Calculated properties

## methylated amorphous SiO2 (a model of SiOCH), with 2.8 Si-CH3 and 1.4 OH per nm², RuO4 adsorbed on a full inhibitor layer of methanesulfonic acid (bound by MeSO3H + OH* → CH3SO3* + H2O; 0.7 per nm²), 1.45 nm² cell
transition-state theory on ωB97M-V//r2SCAN+rVV10 results
remark: not checked against measurements; one patch of a glass that a learned potential made; the slab may have a lower form; with estimated vibrations
Arrhenius parameter E$_a$ of molecular desorption at 250 °C: 0.35 eV
log10(k$_{des}$/s⁻¹) for molecular desorption at 150 °C: 11.2
log10(k$_{des}$/s⁻¹) for molecular desorption at 250 °C: 12.0
log10(k$_{des}$/s⁻¹) for molecular desorption at 350 °C: 12.5

## amorphous Al$_2$O$_3$ with 7.2 OH/nm², trimethylaluminium adsorbed on a full inhibitor layer of bis(dimethylamino)dimethylsilane (bound by SiMe2(NMe2)2 + H* → SiC4H12N* + C2H7N; 1.8 per nm²), less one molecule per cell,, cell footprint 1.11 nm²
transition-state theory on optB88-vdW//r2SCAN+rVV10 results
remark: not checked against measurements; one patch of a glass that a learned potential made; the slab has a lower form; with estimated vibrations
Arrhenius parameter E$_a$ of molecular desorption at 250 °C: 1.71 eV
log10(k$_{des}$/s⁻¹) for molecular desorption at 150 °C: -0.8
log10(k$_{des}$/s⁻¹) for molecular desorption at 250 °C: 3.1
log10(k$_{des}$/s⁻¹) for molecular desorption at 350 °C: 5.7

## wurtzite-structure (B4) CoO(0001) with 5.7 bridging OH per nm², standing in for the native oxide of cobalt, Mo(CO)6 adsorbed, cell footprint 1.40 nm²
transition-state theory on r2SCAN+rVV10 results
remark: not checked against measurements
Arrhenius parameter E$_a$ of molecular desorption at 250 °C: 0.53 eV
base-10 logarithm of the Arrhenius A factor for non-dissociative desorption in s⁻¹ at 250 °C: 16.7
log10(k$_{des}$/s⁻¹) for molecular desorption at 150 °C: 10.4
log10(k$_{des}$/s⁻¹) for molecular desorption at 250 °C: 11.6
log10(k$_{des}$/s⁻¹) for molecular desorption at 350 °C: 12.4
log10(k$_{des}$/s⁻¹) for molecular desorption at 450 °C: 13.0

## clean Mo(110), tetrakis(dimethylamido)molybdenum adsorbed on a full inhibitor layer of bis(dimethylamino)dimethylsilane (bound by SiMe2(NMe2)2 → SiC6H17N2* + ½ H2; 2.0 per nm²), less one molecule per cell,, cell footprint 1.54 nm²
transition-state theory on optB88-vdW//r2SCAN+rVV10 results
remark: not checked against measurements; the inhibitors move aside, over an unknown barrier; with estimated vibrations
Arrhenius parameter E$_a$ of molecular desorption at 250 °C: 1.66 eV
log10(k$_{des}$/s⁻¹) for molecular desorption at 150 °C: 2.5
log10(k$_{des}$/s⁻¹) for molecular desorption at 250 °C: 6.3
log10(k$_{des}$/s⁻¹) for molecular desorption at 350 °C: 8.9

## clean Ru(0001), RuO4 adsorbed on a full inhibitor layer of 2,2,6,6-tetramethyl-3,5-heptanedione (enol) (bound by Hthd → C11H19O2* + ½ H2; 1.9 per nm²), less one molecule per cell,, cell footprint 1.57 nm²
transition-state theory on rev-vdW-DF2//r2SCAN+rVV10 results
remark: not checked against measurements; the adsorbed precursor has a lower state, perhaps behind a barrier; with estimated vibrations
Arrhenius parameter E$_a$ of molecular desorption at 250 °C: 4.30 eV
log10(k$_{des}$/s⁻¹) for molecular desorption at 150 °C: -33.6
log10(k$_{des}$/s⁻¹) for molecular desorption at 250 °C: -23.7
log10(k$_{des}$/s⁻¹) for molecular desorption at 350 °C: -17.1

## amorphous TiO$_2$ with 4.1 OH/nm², tricarbonyl(trimethylenemethane)ruthenium adsorbed on a full inhibitor layer of 3-hexyne (bound by hexyne + H* → C6H11*; 2.7 per nm²), less one molecule per cell,, cell footprint 1.46 nm²
transition-state theory on optB88-vdW//r2SCAN+rVV10 results
remark: not checked against measurements; one patch of a glass that a learned potential made; with estimated vibrations
Arrhenius parameter E$_a$ of molecular desorption at 250 °C: 0.78 eV
log10(k$_{des}$/s⁻¹) for molecular desorption at 150 °C: 8.2
log10(k$_{des}$/s⁻¹) for molecular desorption at 250 °C: 10.0
log10(k$_{des}$/s⁻¹) for molecular desorption at 350 °C: 11.2

## clean TiN(100), HfCl4 adsorbed on a full inhibitor layer of 3-hexyne (bound by hexyne → C6H9* + ½ H2; 2.8 per nm²), less one molecule per cell,, cell footprint 1.78 nm²
transition-state theory on r2SCAN+rVV10 results
remark: not checked against measurements; its electronic state is in doubt; with estimated vibrations
Arrhenius parameter E$_a$ of molecular desorption at 250 °C: 1.99 eV
base-10 logarithm of the Arrhenius A factor for non-dissociative desorption in s⁻¹ at 250 °C: 18.0
log10(k$_{des}$/s⁻¹) for molecular desorption at 150 °C: -5.8
log10(k$_{des}$/s⁻¹) for molecular desorption at 250 °C: -1.2
log10(k$_{des}$/s⁻¹) for molecular desorption at 350 °C: 1.9

## bare noncrystalline HfO$_2$, MoCl5 adsorbed on a full inhibitor layer of aniline (bound by aniline → C6H6N* + H*; 1.7 per nm²), cell footprint 1.19 nm²
transition-state theory on optB88-vdW//r2SCAN+rVV10 results
remark: not checked against measurements; one patch of a glass that a learned potential made; with estimated vibrations
Arrhenius parameter E$_a$ of molecular desorption at 400 °C: 2.41 eV
log10(k$_{des}$/s⁻¹) for molecular desorption at 250 °C: -4.4
log10(k$_{des}$/s⁻¹) for molecular desorption at 400 °C: 0.8
log10(k$_{des}$/s⁻¹) for molecular desorption at 550 °C: 4.1

## amorphous Si3N4 with 4.3 NH2 and 4.3 NH per nm², bis(tert-butylimido)bis(dimethylamido)molybdenum adsorbed on a full inhibitor layer of acetic acid (bound by AcOH + NH2* → C2H3O2* + NH3; 4.3 per nm²), 1.16 nm² cell
transition-state theory on optB88-vdW//r2SCAN+rVV10 results
remark: not checked against measurements; crowded by its periodic images; one patch of a glass that a learned potential made; the slab has a lower form; with estimated vibrations
Arrhenius parameter E$_a$ of molecular desorption at 250 °C: 1.16 eV
log10(k$_{des}$/s⁻¹) for molecular desorption at 150 °C: 5.9
log10(k$_{des}$/s⁻¹) for molecular desorption at 250 °C: 8.5
log10(k$_{des}$/s⁻¹) for molecular desorption at 350 °C: 10.3

## bare W(110), bis(cyclopentadienyl)dihydridomolybdenum adsorbed on a full inhibitor layer of butanethiol (bound by BuSH → C4H9* + S* + ½ H2; 2.7 per nm²), 1.48 nm² cell
transition-state theory on optB88-vdW//r2SCAN+rVV10 results
remark: not checked against measurements; with estimated vibrations
Arrhenius parameter E$_a$ of molecular desorption at 250 °C: 0.75 eV
log10(k$_{des}$/s⁻¹) for molecular desorption at 150 °C: 8.0
log10(k$_{des}$/s⁻¹) for molecular desorption at 250 °C: 9.8
log10(k$_{des}$/s⁻¹) for molecular desorption at 350 °C: 10.9

## hydroxylated ($\bar{1}$11) surface of monoclinic ZrO$_2$, with 4.5 bridging OH groups per nm², (cyclopentadienyl)trimethoxohafnium adsorbed, cell footprint 1.33 nm²
transition-state theory on ωB97M-V//r2SCAN+rVV10 results
remark: not checked against measurements; includes a rearrangement of the surface
Arrhenius parameter E$_a$ of molecular desorption at 250 °C: 3.63 eV
log10(k$_{des}$/s⁻¹) for molecular desorption at 150 °C: -19.4
log10(k$_{des}$/s⁻¹) for molecular desorption at 250 °C: -11.1
log10(k$_{des}$/s⁻¹) for molecular desorption at 350 °C: -5.5
log10(k$_{des}$/s⁻¹) for molecular desorption at 450 °C: -1.5

## amorphous Si2N2O with 1.7 NH2, 3.4 OH and 3.4 NH per nm², (tert-butyl)phosphine adsorbed, 1.18 nm² cell
transition-state theory on r2SCAN+rVV10 results
remark: not checked against measurements; one patch of a glass that a learned potential made; the slab has a lower form
Arrhenius parameter E$_a$ of molecular desorption at 250 °C: 0.42 eV
base-10 logarithm of the Arrhenius A factor for non-dissociative desorption in s⁻¹ at 250 °C: 16.1
log10(k$_{des}$/s⁻¹) for molecular desorption at 150 °C: 11.0
log10(k$_{des}$/s⁻¹) for molecular desorption at 250 °C: 12.0
log10(k$_{des}$/s⁻¹) for molecular desorption at 350 °C: 12.7
log10(k$_{des}$/s⁻¹) for molecular desorption at 450 °C: 13.1